Calculated properties

Ag2CdSnS4 (space group I-42m), As substituting for S, 1 in 16 by DFT-HSE06 (remark: doubtful: it includes the strain energy of another functional's geometry) => substitution energy 1.74 eV
strontium manganese platinum phosphide (Sr2MnPt7P3) (space group F222), Sb replacing P (SbP) (4-fold site), 1 of 6 replaced by DFT-PBEsol => substitution energy 1.42 eV
Ca2SiS4 (space group Fddd), Ag substituting for Ca, 1 in 8 by r2SCAN+D3(BJ)-ATM (remark: doubtful: it includes the strain energy of another functional's geometry) => substitution energy 5.54 eV
Ti4Co7Ge6 (space group Im-3m), As substituting for Ge, 1 in 12 by PET-OMat-S (machine-learned potential) => substitution energy -0.21 eV